First-principles data

Crystal & System & Method & Remark & net per-cycle N growth at 300 °C [atoms/nm²] & net per-cycle Ta growth at 300 °C [atoms/nm²] & net per-cycle N growth at 400 °C [atoms/nm²] & net per-cycle Ta growth at 400 °C [atoms/nm²] \\
\hline
thermal ALD of TaN on N-terminated ε-TaN(10-11) from TaCl5, then N2H4 & doses: 10 Pa for 2 s then 100 Pa for 10 s, with 5 s purges & a mean-field microkinetic model on optB88-vdW//rev-vdW-DF2 (worse than guessing on published processes) & this model missed its lab check; the model lacks some of a nitride's states, so a lack of growth may be false; self-limited growth, off the film's composition & 0.24 & 0.15 & 0.50 & 0.35 \\